DFT results

amorphous Si3N4 surface with 4.3 NH2 nm⁻² and 4.3 NH nm⁻², reaction [C2H3O2]* + Hf(NEtMe)4 → NEtMe* + [C2H3O2]Hf(NEtMe)3 (Hf(NEtMe)4 = tetrakis(ethylmethylamido)hafnium) at a full inhibitor layer of acetic acid (bound by AcOH + NH2* → C2H3O2* + NH3; 4.3 per nm²), 1.16 nm² cell by optB88-vdW//r2SCAN+rVV10 (remark: not checked against measurements; its edge-sharing tetrahedra may be unusually reactive; one patch of a glass that a learned potential made; the slab has a lower form) -> energy change of reaction from isolated reactants to adsorbed products -1.64 eV, ΔE, separated reactants → separated products -0.65 eV
CH3CH(CH3)NC(CH3)(O)NCH(CH3)CH3* fragmentation step giving CH3CH(CH3)NC(CH3)O* + CH3CH(CH3)N* on an Cu(111) slab by RPBE//rev-vdW-DF2 (remark: not checked against measurements) -> Δ_rE for separately adsorbed species -2.30 eV
a-Al2O3 (7.2 OH/nm²), reaction Mo(CO)6 → Mo(CO)5* + CO at a full inhibitor layer of ethanethiol (bound by EtSH + OH* → C2H5S* + H2O; 4.5 per nm²), 1.11 nm² cell by HSE06-D3(BJ)//r2SCAN+rVV10 (remark: not checked against measurements; one patch of a glass that a learned potential made; the slab has a lower form) -> energy change of reaction from isolated reactants to adsorbed products 1.93 eV, ΔE, separated reactants → separated products 1.89 eV
a-SiO2 with 4.1 OH/nm², reaction O-SiH(NMe2)2* + H2O → O-SiH(NMe2)(OH)* + HNMe2 (co-reactant's ligand exchange; following O-H* + SiH(NMe2)3 → O-SiH(NMe2)2* + HNMe2; the grafted Si is bonded to one O of the surface), 1.45 nm² cell by HSE06-D3(BJ)//r2SCAN+rVV10 (remark: not checked against measurements; one patch of a glass that a learned potential made; the by-product is still bonded) -> E_rxn with the gaseous product still adsorbed, relative to the separated reactants -0.39 eV, desorption energy of the gaseous product 0.18 eV
otherwise adsorbate-free Si(001)-(2×1), reaction SiH2Cl* → SiH2* + Cl* (decomposition of an adsorbed fragment; the group's Cl moves to a surface Si atom that is three or more bonds from its site, and its Si atom bonds to a surface Si atom that is two bonds from its site) at the two atoms of one dimer (Si-SiH2Cl and Si-Cl), 2.36 nm² cell by r2SCAN+rVV10 (remark: not checked against measurements; a state with two lone dangling bonds may have a lower, spin-polarized form) -> reaction energy -0.68 eV
the reaction cyclo[C(C)CCHCHCH]* → CCHCHCHCC* on Rh(211) by r2SCAN+rVV10//rev-vdW-DF2 (remark: not checked against measurements; the slab's lower magnetic state isn't used) -> Δ_rE for separately adsorbed species -0.43 eV
scission of chain-like *C6 into *CCCCC and *C on the (10-15) facet of Ru, chain-C6: a chain of bare carbon atoms by r2SCAN+rVV10//rev-vdW-DF2 (remark: not checked against measurements) -> Δ_rE for separately adsorbed species -0.05 eV
the reaction CH2CNH* → CH2CN* + H* on Ni/Si-terminated NiSi(111) by RPBE//rev-vdW-DF2 (remark: not checked against measurements) -> Δ_rE for separately adsorbed species -0.09 eV
otherwise adsorbate-free Ge(001)-(2×1), reaction SiH2Cl* → SiH2* + Cl* (decomposition of an adsorbed fragment; the group's Cl moves to a surface Ge atom that is three or more bonds from its site, and its Si atom bonds to a surface Ge atom that is two bonds from its site) at the two atoms of one dimer (Ge-SiH2Cl and Sn-Cl), 2.56 nm² cell by rev-vdW-DF2//r2SCAN+rVV10 (remark: not checked against measurements; a state with two lone dangling bonds may have a lower, spin-polarized form; other bonds change too) -> reaction energy 0.75 eV
the reaction Ir(EtCp)(cod)* + H* → Ir(cod)* + EtCpH* on Si-terminated IrSi(011) (axes b < a < c), EtCpH: 1-ethylcyclopentadiene, cod: 1,5-cyclooctadiene by r2SCAN+rVV10//rev-vdW-DF2 (remark: this method puts whole depositions too far uphill) -> Δ_rE for separately adsorbed species -2.65 eV
bare Mo(110), reaction Mo(CO)6 → Mo(CO)5* + CO* at a full inhibitor layer of C6H6 (bound by C6H6 → C6H5* + ½ H2; 2.6 per nm²), less one molecule per cell,, 1.54 nm² cell by optB88-vdW//r2SCAN+rVV10 (remark: not checked against measurements) -> energy change of reaction from isolated reactants to adsorbed products -4.03 eV
the reaction cyclo[C(CH2CH3)(SiH3)CHCHCHCH]* → cyclo[C(CH2CH3)(SiH2)CHCHCHCH]* + H* on Ru/Si-terminated CsCl-type RuSi(110) by rev-vdW-DF2 (remark: not checked against measurements) -> Δ_rE for separately adsorbed species -0.04 eV
organosilicate glass (SiCOH) with CH2 as a quarter of its bridges (modelled as Si32C16O48H32), reaction Si-O + HBr → Si-Br + H-O of one molecule with one Si-O bond, at one 1.63 Å bond picked for a low transition state, with the attacked Si bonded to 3 O and 1 C, and the leaving O to 2 Si at an angle of 130° to the bond by r2SCAN on r2SCAN+rVV10 geometries (remark: the same calculation in r2SCAN+rVV10 missed its lab check on reaction energies; the glass is a bond-switching model; the attacked bond doesn't fully break) -> ΔE_rxn (vs. free molecule + empty glass, negative = favourable) 0.87 eV
CH2OH(a) → CHOH(a) + H(a) on RhAl(110)-Al/Rh by rev-vdW-DF2 (remark: not checked against measurements) -> Δ_rE for separately adsorbed species 0.14 eV
reaction SiOCH(CH3)2* → CH3CH(CH3)O* + Si* on Si-terminated C54-TiSi2(111) by rev-vdW-DF2 (remark: not checked against measurements; the surface itself rearranges) -> Δ_rE for separately adsorbed species -0.02 eV
otherwise H-passivated 4H-SiC(0001) surface with bilayer-high steps, reaction SiHCl(g) → SiHCl* (addition to dangling bonds; the Si atom bridges the two sites) at an atom of a step's edge and the lower terrace's nearest (bare C and bare Si), 2.62 nm² cell by r2SCAN+rVV10 (remark: not checked against measurements) -> energy of reaction, from isolated reactants to product -4.81 eV
germanium (100) surface, 2×1 dimer reconstruction, with one hydrogen atom on each dimer atom, reaction Ge2H6 → GeH2(GeH3)* + H*, 1.28 nm² cell by rev-vdW-DF2//r2SCAN+rVV10 (remark: not checked against measurements) -> energy change of reaction from isolated reactants to adsorbed products -0.39 eV
hydrogenated amorphous silicon carbonitride (SiCN:H) with 39% H (modelled as Si36N22C28H54), reaction Si-H + NH3 → Si-NH2 + H2 of one molecule with one Si-H bond, lowest found in a search over such bonds by rev-vdW-DF2 on r2SCAN+rVV10 geometries (remark: the same calculation in r2SCAN+rVV10 missed its lab check on reaction energies; the glass is a bond-switching model) -> energy of reaction (referenced to the free gas and pristine glass, with the byproduct desorbed to the gas phase, negative when favorable) -0.66 eV
conversion of adsorbed NH3 and adsorbed fluorine into adsorbed NH2 and adsorbed HF on Ir(211) by r2SCAN+rVV10//rev-vdW-DF2 (remark: not checked against measurements) -> Δ_rE for separately adsorbed species 0.34 eV
CH2NCH2* decomposition to CH2NCH* + H* over Mo/N-terminated β-Mo2N(001) by RPBE//rev-vdW-DF2 (remark: not checked against measurements; the program warned about an electronic state) -> Δ_rE for separately adsorbed species -0.10 eV
a-HfO2 (6.7 OH/nm²), reaction OH* + ethanedithiol → C2H5S2* + H2O (ethanedithiol = 1,2-ethanedithiol), 1.19 nm² cell by r2SCAN+rVV10 (remark: not checked against measurements; one patch of a glass that a learned potential made; the product isn't quite the equation's) -> energy change of reaction from isolated reactants to adsorbed products -0.73 eV, ΔE, separated reactants → separated products -0.25 eV
cyclo[CH(SiCl)CHCHCHCH]* → Cp(ads) + SiCl* on the Co/Si-terminated (100) surface of CoSi by RPBE//rev-vdW-DF2 (remark: not checked against measurements) -> Δ_rE for separately adsorbed species 0.18 eV
adsorbed-state conversion of Ti(NH2)Br3 into Ti(HBr)(NH)Br2 on (100)-oriented TiN with nitrogen/titanium surface termination by rev-vdW-DF2 (remark: this method puts whole depositions too far uphill) -> Δ_rE for separately adsorbed species 2.37 eV
Cl transfer from adsorbed MoCl3 to the Mo/Si-terminated tetragonal MoSi2(110) surface to give MoCl2* and Cl* by RPBE//rev-vdW-DF2 (remark: this method puts whole depositions too far uphill) -> Δ_rE for separately adsorbed species -0.09 eV
elementary step WF6* + SiCl3* → WF5* + SiCl3F* on Si-terminated tetragonal WSi2(112) by optB88-vdW//rev-vdW-DF2 (remark: this method puts whole depositions too far uphill) -> Δ_rE for separately adsorbed species 0.06 eV
C2H5(ads) → CH3(ads) + CH2(ads) on δ-Ni2Si(100) with Ni termination, axes b < a < c by RPBE//rev-vdW-DF2 (remark: not checked against measurements) -> Δ_rE for separately adsorbed species 0.47 eV
surface reaction SiCl3CH2CHCH2* → SiCl2CH2CHCH2* + Cl* on the Si-terminated PtSi(011) surface (axes b < a < c) by RPBE//rev-vdW-DF2 (remark: not checked against measurements) -> Δ_rE for separately adsorbed species -0.64 eV
otherwise clean Si(001)-2×1, reaction SiH2* → SiH* + H* (decomposition of an adsorbed fragment; the group's H moves to a surface Si atom that is bonded to its site) bridging neighbouring atoms of two dimers in one row (Ge and Ge), 2.36 nm² cell by r2SCAN+rVV10 (remark: not checked against measurements; a state with two lone dangling bonds may have a lower, spin-polarized form) -> reaction energy 0.10 eV
surface reaction PF2* → PF* + F* on the Si-terminated MnP-type RhSi(011) surface (axes b < a < c) by r2SCAN+rVV10//rev-vdW-DF2 (remark: not checked against measurements) -> Δ_rE for separately adsorbed species -1.06 eV
bare W(110), reaction AlMe2(OiPr) → AlMe(OiPr)* + Me* (AlMe2(OiPr) = isopropoxodimethylaluminium) at a full inhibitor layer of butanethiol (bound by BuSH → C4H9* + S* + ½ H2; 2.7 per nm²), 1.48 nm² cell by rev-vdW-DF2//r2SCAN+rVV10 (remark: not checked against measurements; the inhibitors move aside, over an unknown barrier) -> energy change of reaction from isolated reactants to adsorbed products -0.74 eV
borosilicate glass with an atomic ratio B:Si = 4:15 (modeled as Si30B8O72), reaction B-O + H2O → B-OH + H-O of one molecule with one B-O bond, lowest found in a search over such bonds by PBE0-D3(BJ) on r2SCAN+rVV10 geometries (remark: the same calculation in r2SCAN+rVV10 missed its lab check on reaction energies; the glass is a bond-switching model) -> ΔE_rxn (vs. free molecule + empty glass, negative = favourable) -0.81 eV
the reaction Si3H8* → SiH3SiH2SiH2* + H* on Sc/Si-terminated ScSi(010) (axes c < a < b) by rev-vdW-DF2 (remark: not checked against measurements; the program warned about an electronic state) -> Δ_rE for separately adsorbed species -0.23 eV